Relaxed structures from a DFT study of RhF6 adsorbed on Rh(111) precovered with 9.9 F per nm²

They can include metastable forms and reference structures, such as a clean host or a free molecule. Learned potentials proposed many of the starting structures, and made any amorphous part.

A slab (F16Rh65, net moment 1.4 μB), relaxed in rev-vdW-DF2 with the first 32 atoms held:
81
Lattice="10.7803 0 0 -5.3901 9.336 0 0 0 25" pbc="T T F"
Rh 0 1.556 6
Rh 2.695 1.556 6
Rh 5.39 1.556 6
Rh 8.085 1.556 6
Rh -1.347 3.89 6
Rh 1.347 3.89 6
Rh 4.043 3.89 6
Rh 6.738 3.89 6
Rh -2.695 6.224 6
Rh 0 6.224 6
Rh 2.695 6.224 6
Rh 5.39 6.224 6
Rh -4.043 8.558 6
Rh -1.348 8.558 6
Rh 1.348 8.558 6
Rh 4.043 8.558 6
Rh 1.347 0.778 8.2
Rh 4.043 0.778 8.2
Rh 6.738 0.778 8.2
Rh 9.433 0.778 8.2
Rh 0 3.112 8.2
Rh 2.695 3.112 8.2
Rh 5.39 3.112 8.2
Rh 8.085 3.112 8.2
Rh -1.347 5.446 8.2
Rh 1.347 5.446 8.2
Rh 4.043 5.446 8.2
Rh 6.738 5.446 8.2
Rh -2.695 7.78 8.2
Rh 0 7.78 8.2
Rh 2.695 7.78 8.2
Rh 5.39 7.78 8.2
Rh 4.043 7.009 10.346
Rh 5.385 9.332 10.345
Rh 1.342 2.323 10.405
Rh 4.034 2.339 10.429
Rh 6.748 2.344 10.432
Rh 9.437 2.325 10.41
Rh -2.702 4.679 10.411
Rh 0 4.668 10.373
Rh 2.703 4.679 10.404
Rh 5.389 4.688 10.359
Rh -1.362 7.003 10.411
Rh 1.357 7.003 10.41
Rh 6.729 7.006 10.351
Rh -2.713 9.326 10.359
Rh -0.004 9.322 10.432
Rh 2.704 9.33 10.358
Rh 2.665 1.587 12.545
Rh 5.391 1.556 12.491
Rh 8.12 1.588 12.548
Rh -1.327 3.9 12.548
Rh 1.336 3.898 12.545
Rh 4.002 3.9 12.542
Rh 0.001 6.201 12.548
Rh 5.388 6.233 12.482
Rh 1.337 8.511 12.55
Rh -4.052 8.556 12.481
Rh 4.045 8.556 12.483
Rh 0.005 1.597 12.552
Rh 6.781 3.906 12.555
Rh -2.662 6.204 12.558
Rh 2.661 6.202 12.551
Rh -1.34 8.514 12.553
F 4.027 0.758 14.067
F 6.763 0.762 14.065
F 1.37 1.135 14.139
F 9.42 1.119 14.136
F 5.401 3.135 14.067
F 3.769 5.26 14.133
F -2.36 7.603 14.147
F 2.377 7.609 14.14
F 5.406 7.774 14.067
F 7.074 5.237 14.15
F -1.366 3.859 14.605
F 1.391 3.878 14.604
F -0.001 6.257 14.605
Rh 0.007 4.665 15.815
F 0.017 3.12 16.831
F -1.334 5.429 16.833
F 1.341 5.445 16.831

A slab (F16Rh65, net moment 1.3 μB), relaxed in rev-vdW-DF2 with the first 32 atoms held:
81
Lattice="10.7803 0 0 -5.3901 9.336 0 0 0 25" pbc="T T F"
Rh 0 1.556 6
Rh 2.695 1.556 6
Rh 5.39 1.556 6
Rh 8.085 1.556 6
Rh -1.347 3.89 6
Rh 1.347 3.89 6
Rh 4.043 3.89 6
Rh 6.738 3.89 6
Rh -2.695 6.224 6
Rh 0 6.224 6
Rh 2.695 6.224 6
Rh 5.39 6.224 6
Rh -4.043 8.558 6
Rh -1.348 8.558 6
Rh 1.348 8.558 6
Rh 4.043 8.558 6
Rh 1.347 0.778 8.2
Rh 4.043 0.778 8.2
Rh 6.738 0.778 8.2
Rh 9.433 0.778 8.2
Rh 0 3.112 8.2
Rh 2.695 3.112 8.2
Rh 5.39 3.112 8.2
Rh 8.085 3.112 8.2
Rh -1.347 5.446 8.2
Rh 1.347 5.446 8.2
Rh 4.043 5.446 8.2
Rh 6.738 5.446 8.2
Rh -2.695 7.78 8.2
Rh 0 7.78 8.2
Rh 2.695 7.78 8.2
Rh 5.39 7.78 8.2
Rh 0.003 0.006 10.347
Rh 4.039 6.996 10.347
Rh 2.685 0.021 10.398
Rh -1.329 2.348 10.369
Rh 1.33 2.337 10.397
Rh 4.024 2.344 10.42
Rh 6.739 2.336 10.423
Rh -0.01 4.674 10.367
Rh 2.683 4.681 10.397
Rh 5.367 4.666 10.398
Rh 8.06 4.685 10.41
Rh -1.375 7.015 10.41
Rh 1.344 6.979 10.369
Rh 6.715 7.015 10.373
Rh -0.001 9.333 10.423
Rh 2.71 9.327 10.354
Rh 8.13 1.54 12.501
Rh -1.34 3.901 12.537
Rh 1.323 3.904 12.541
Rh -2.665 6.207 12.531
Rh -0.006 6.211 12.537
Rh 5.368 6.233 12.494
Rh 1.384 8.526 12.501
Rh -4.061 8.572 12.494
Rh 4.031 8.565 12.474
Rh 5.51 1.486 12.596
Rh -0.044 1.61 12.557
Rh 2.717 1.575 12.565
Rh 6.766 3.826 12.571
Rh 4.036 3.861 12.565
Rh 2.626 6.234 12.557
Rh -1.278 8.564 12.571
F 1.351 0.911 14.081
F 6.883 5.347 14.075
F 3.923 5.374 14.083
F -2.534 7.699 14.076
F 5.251 7.858 14.069
F 4.831 0.253 14.216
F 9.245 1.236 14.183
F 3.498 2.647 14.17
F 6.24 2.691 14.216
F 2.205 7.716 14.183
F -1.486 3.941 14.589
F 1.27 3.931 14.592
F -0.109 6.318 14.589
Rh -0.108 4.73 15.802
F -0.114 3.186 16.819
F -1.448 5.506 16.813
F 1.229 5.502 16.818

A slab (F16Rh65, net moment 1.4 μB), relaxed in rev-vdW-DF2 with the first 32 atoms held:
81
Lattice="10.7803 0 0 -5.3901 9.336 0 0 0 25" pbc="T T F"
Rh 0 1.556 6
Rh 2.695 1.556 6
Rh 5.39 1.556 6
Rh 8.085 1.556 6
Rh -1.347 3.89 6
Rh 1.347 3.89 6
Rh 4.043 3.89 6
Rh 6.738 3.89 6
Rh -2.695 6.224 6
Rh 0 6.224 6
Rh 2.695 6.224 6
Rh 5.39 6.224 6
Rh -4.043 8.558 6
Rh -1.348 8.558 6
Rh 1.348 8.558 6
Rh 4.043 8.558 6
Rh 1.347 0.778 8.2
Rh 4.043 0.778 8.2
Rh 6.738 0.778 8.2
Rh 9.433 0.778 8.2
Rh 0 3.112 8.2
Rh 2.695 3.112 8.2
Rh 5.39 3.112 8.2
Rh 8.085 3.112 8.2
Rh -1.347 5.446 8.2
Rh 1.347 5.446 8.2
Rh 4.043 5.446 8.2
Rh 6.738 5.446 8.2
Rh -2.695 7.78 8.2
Rh 0 7.78 8.2
Rh 2.695 7.78 8.2
Rh 5.39 7.78 8.2
Rh 0.028 0.004 10.379
Rh -1.349 2.347 10.402
Rh 1.352 2.344 10.398
Rh 4.037 2.337 10.376
Rh 6.734 2.354 10.396
Rh -2.698 4.679 10.351
Rh -0.006 4.671 10.411
Rh 2.688 4.659 10.398
Rh 5.393 4.668 10.409
Rh -4.033 6.997 10.36
Rh -1.359 6.998 10.352
Rh 1.335 6.997 10.402
Rh 4.053 6.976 10.378
Rh -2.694 9.333 10.409
Rh -0.02 9.329 10.396
Rh 2.697 9.335 10.41
Rh 0.007 1.563 12.529
Rh 5.381 1.562 12.531
Rh -1.325 3.87 12.53
Rh 1.352 3.887 12.545
Rh 6.695 3.877 12.539
Rh -2.704 6.229 12.503
Rh 0.028 6.214 12.53
Rh 2.693 6.215 12.529
Rh 5.344 6.209 12.536
Rh -4.051 8.605 12.537
Rh -1.358 8.602 12.54
Rh 4.055 8.552 12.486
Rh 8.104 1.501 12.551
Rh 2.697 1.575 12.56
Rh 4.027 3.879 12.56
Rh 1.404 8.569 12.551
F 8.046 3.026 14.061
F 6.507 5.338 14.107
F -1.281 5.407 14.07
F 0.053 7.855 14.06
F 5.229 7.868 14.086
F -2.717 8.04 14.109
F 7.771 0.18 14.181
F -0.15 1.457 14.418
F 1.23 3.957 14.431
F 2.704 6.403 14.417
F 2.702 1.503 14.605
F 5.444 1.526 14.579
F 4.092 3.912 14.605
Rh 4.077 2.315 15.808
F 4.096 0.761 16.809
F 5.433 3.077 16.808
F 2.765 3.072 16.855

A slab (F16Rh65, net moment 1.3 μB), relaxed in rev-vdW-DF2 with the first 32 atoms held:
81
Lattice="10.7803 0 0 -5.3901 9.336 0 0 0 25" pbc="T T F"
Rh 0 1.556 6
Rh 2.695 1.556 6
Rh 5.39 1.556 6
Rh 8.085 1.556 6
Rh -1.347 3.89 6
Rh 1.347 3.89 6
Rh 4.043 3.89 6
Rh 6.738 3.89 6
Rh -2.695 6.224 6
Rh 0 6.224 6
Rh 2.695 6.224 6
Rh 5.39 6.224 6
Rh -4.043 8.558 6
Rh -1.348 8.558 6
Rh 1.348 8.558 6
Rh 4.043 8.558 6
Rh 1.347 0.778 8.2
Rh 4.043 0.778 8.2
Rh 6.738 0.778 8.2
Rh 9.433 0.778 8.2
Rh 0 3.112 8.2
Rh 2.695 3.112 8.2
Rh 5.39 3.112 8.2
Rh 8.085 3.112 8.2
Rh -1.347 5.446 8.2
Rh 1.347 5.446 8.2
Rh 4.043 5.446 8.2
Rh 6.738 5.446 8.2
Rh -2.695 7.78 8.2
Rh 0 7.78 8.2
Rh 2.695 7.78 8.2
Rh 5.39 7.78 8.2
Rh -1.348 7.002 10.342
Rh 2.716 0.005 10.378
Rh 10.779 0.001 10.412
Rh 4.045 2.341 10.391
Rh 6.735 2.336 10.387
Rh -1.353 2.355 10.397
Rh 1.343 2.356 10.404
Rh -2.691 4.673 10.409
Rh -0.006 4.684 10.359
Rh 2.683 4.675 10.408
Rh 5.385 4.662 10.391
Rh 1.331 6.999 10.36
Rh 4.021 6.995 10.404
Rh 6.743 6.98 10.378
Rh -0.001 9.33 10.407
Rh 2.675 9.331 10.397
Rh 2.706 1.564 12.523
Rh 8.075 1.562 12.517
Rh -1.39 3.876 12.537
Rh 1.381 3.884 12.541
Rh -2.741 6.211 12.535
Rh -0.016 6.232 12.499
Rh 2.716 6.198 12.542
Rh 5.387 6.211 12.524
Rh -4.037 8.555 12.492
Rh -1.358 8.604 12.532
Rh 1.339 8.601 12.537
Rh 0.023 1.505 12.552
Rh 5.391 1.576 12.56
Rh 4.062 3.879 12.556
Rh 6.72 3.879 12.561
Rh 4.096 8.564 12.553
F -0.025 3.027 14.054
F 1.642 5.275 14.132
F -1.499 5.368 14.092
F 2.755 7.844 14.056
F -2.844 7.854 14.084
F -0.012 7.95 14.092
F 10.546 0.134 14.166
F 2.543 1.482 14.416
F 8.158 1.518 14.41
F 5.373 6.389 14.417
F 5.378 1.509 14.605
F 4.007 3.908 14.603
F 6.769 3.923 14.606
Rh 5.387 3.111 15.81
F 4.058 2.342 16.835
F 6.715 2.344 16.837
F 5.386 4.645 16.835
